{"compound": "a Ge dangling bond (backed by three Ge) near the interface of HfO2 on Ge(001)", "system": "0.7 Å into the Ge from interface 2, the lower (001) face of Ge against HfO2, total charge 0, reaction: Ge-H → bare Ge + H in a nearby bond", "method": "RPBE", "remark": "one path at one site in one model; not checked against measurements", "forward activation energy [eV]": 1.50, "E_TS − E_FS [eV]": 0.41, "ΔE_rxn [eV]": 1.09}
{"compound": "near-interface N dangling bond with three Ga back bonds for SiO2 on polar-oriented GaN", "system": "0.9 Å into the GaN from interface 2, the N face, (000-1), of GaN against SiO2, total charge 0, reaction: N-H + H′2 → N-H′ + HH′", "method": "DFT-r2SCAN", "remark": "one path at one site in one model; not checked against measurements", "forward activation energy [eV]": 2.44, "E_TS − E_FS [eV]": 2.44, "ΔE_rxn [eV]": 0.00}
{"compound": "dangling bond on an As atom back-bonded to one As, one Ga and one In, near the interface between Al2O3 and In0.5Ga0.5As(001) terminated by As", "system": "1.3 Å into the In0.5Ga0.5As from interface 1, the upper As-terminated (001) face of In0.5Ga0.5As against Al2O3, total charge 0, reaction: As-H + NH3 → As-NH2 + H2", "method": "DFT-HSE06", "remark": "one path at one site in one model; may include a change elsewhere in the stack; not checked against measurements", "forward activation energy [eV]": 2.17, "E_TS − E_FS [eV]": 1.00, "ΔE_rxn [eV]": 1.18}
{"compound": "an N vacancy near the interface of HfO2 on GaN(0001)", "system": "0.9 Å into the GaN from interface 2, the N face, (000-1), of GaN against HfO2, total charge +2, reaction: H in the N vacancy → the vacancy + H on a nearby anion", "method": "HISS", "remark": "one path at one site in one model; not checked against measurements", "forward activation energy [eV]": 2.39}
{"compound": "Ge DB with Ge_2O backbonding near the GeO2/Ge(001) interface", "system": "0.9 Å into the Ge from interface 1, total charge 0, reaction: among the atoms of Ge-H + HCl, a step that breaks Ge-H and O-H and forms Ge-Cl and H-H", "method": "RPBE", "remark": "one path at one site in one model; a more direct path may be much lower; not checked against measurements", "forward activation energy [eV]": 1.11}
{"compound": "regular Si-N bond near the interface of nitrided SiO2 on the polar faces of 4H-SiC", "system": "0.3 Å into the amorphous SiO2 from interface 1, the Si face, (0001), of 4H-SiC against nitrided SiO2, total charge 0, reaction: among the atoms of Si-N + HCl, a step that breaks Si-C and Cl-H and forms Si-Cl, Si-C and N-H", "method": "DFT-HSE06", "remark": "one path at one site in one model; a more direct path may be much lower; more than one step, with one saddle converged; the reactants have a lower arrangement; not checked against measurements", "forward activation energy [eV]": 0.36}
{"compound": "a-La2O3/a-SiO2 interface with a nearby oxygen vacancy", "system": "1.5 Å into the amorphous La2O3 from interface 2, total charge +1, reaction: H in the O vacancy → the vacancy + H on a nearby anion", "method": "DFT-HSE06", "remark": "one path at one site in one model; a lower spin state wasn't relaxed; not checked against measurements", "forward activation energy [eV]": 2.59, "E_TS − E_FS [eV]": 0.59, "ΔE_rxn [eV]": 2.01}
{"compound": "missing O atom near the interface of a SiO2 film on Ge(001)", "system": "0.5 Å into the amorphous SiO2 from interface 1, total charge 0, reaction: Si-Ge + H2O → Si-OH + H-Ge", "method": "HISS", "remark": "one path at one site in one model; may include a change elsewhere in the stack; more than one step, with one saddle converged; not checked against measurements", "forward activation energy [eV]": 1.01, "E_TS − E_FS [eV]": 1.58}
{"compound": "near-interface Si dangling bond with one Ge and two Si back-bonds at SiO2-covered Si0.75Ge0.25(110) strained to Si", "system": "0.8 Å into the Si0.75Ge0.25 from interface 2, total charge 0, reaction: Si• + HF → Si-F + H", "method": "DFT-r2SCAN", "remark": "one path at one site in one model; the released atom ends up bonded, not free; not checked against measurements", "forward activation energy [eV]": 1.33, "E_TS − E_FS [eV]": 1.31, "ΔE_rxn [eV]": 0.02}
{"compound": "non-defective Si–O bond near the interface of amorphous SiO2 on the β-Ga2O3(-201) surface", "system": "1.7 Å into the amorphous SiO2 from interface 1, total charge 0, reaction: Si-O + H2 → Si-H + H-O", "method": "HISS", "remark": "one path at one site in one model; the bonds that change differ from those named; an end point may not be fully relaxed; more than one step, with one saddle converged; the reactants have a lower arrangement; not checked against measurements", "forward activation energy [eV]": 1.20}
{"compound": "Si dangling bond back-bonded to three Si atoms near the HfSiO4/Si(001) interface", "system": "0.6 Å into the Si from interface 1, the upper (001) face of Si against HfSiO4, total charge 0, reaction: Si-H → H in one of that atom's back bonds", "method": "HISS", "remark": "one path at one site in one model; the same calculation in HSE06 missed its lab check", "forward activation energy [eV]": 1.92, "E_TS − E_FS [eV]": 0.19, "ΔE_rxn [eV]": 1.73}
{"compound": "carbon dangling bond back-bonded to three silicon atoms near the interface of Al2O3 with the (0001) face of 4H-SiC", "system": "0.9 Å into the 4H-SiC from interface 2, the C face, (000-1), of 4H-SiC against Al2O3, total charge 0, reaction: C-H → bare C + H in a nearby bond", "method": "HISS", "remark": "one path at one site in one model; may include a change elsewhere in the stack; the same calculation in HSE06 missed its lab check", "forward activation energy [eV]": 3.39, "E_TS − E_FS [eV]": 0.92, "ΔE_rxn [eV]": 2.47}